First-principles data

r²SCAN predicts that Mn3P (space group I-4) (under uniaxial strain of +1.6% in the [001] direction, other dimensions fixed) has a density of states within about 0.4 eV of the Fermi energy of 0.594 states/eV per atom, a DOS spin polarization near EF of -22.82 % and a largest atomic spin magnetic moment of 3.463 μ_B. PBEsol+SOC gives Pd9NiAg2 (space group P4/mmm) a density of states within about 0.4 eV of the Fermi energy of 1.261 states/eV per atom and a magnitude of the largest atomic orbital magnetic moment of 0.103 μ_B. HSEsol gives Cu5Co6Ga (space group Cmmm) (remark: doubtful: it relaxed to a cell whose proportions differ from the given one's by over 8%) a density of states within about 0.4 eV of the Fermi energy of 0.262 states/eV per atom, a DOS spin polarization near EF of -19.05 % and a largest atomic spin magnetic moment of 2.156 μ_B. PBEsol predicts that Ag2SnGeSi2P6 (space group P1) (ordered P1 structure with 50% unlike-atom pairs) has a density of states within about 0.4 eV of the Fermi energy of 0.132 states/eV per atom and a relative energy vs. the P1 ordering with 71% heteroatomic pairs of -1.449 meV per atom. Experimentally, NbB2 (ε, AlB2 type, P6/mmm) has a Young's modulus of 637 GPa. r²SCAN gives NbB2 (space group P6_3/mmc) a density of states within about 0.4 eV of the Fermi energy of 0.111 states/eV per atom, an isotropic Young's modulus in the Voigt–Reuss–Hill (VRH) scheme of 537.2 GPa, an elastic stiffness coefficient c11 of 549.2 GPa, an elastic stiffness coefficient c13 of 132.7 GPa, an elastic stiffness coefficient c33 of 619.0 GPa and an elastic stiffness coefficient c44 of 241.5 GPa. BEEF-vdW predicts that Pt6Mn5Fe (space group C2/m) has a density of states within about 0.4 eV of the Fermi energy of 1.026 states/eV per atom, a DOS spin polarization near EF of -5.01 % and a largest atomic spin magnetic moment of 3.545 μ_B. AM05 gives NbMoO5 (space group P4/nmm) a density of states within about 0.4 eV of the Fermi energy of 0.302 states/eV per atom. N12 gives Ga4NbSe8 (space group C2/m) a density of states within about 0.4 eV of the Fermi energy of 0.239 states/eV per atom.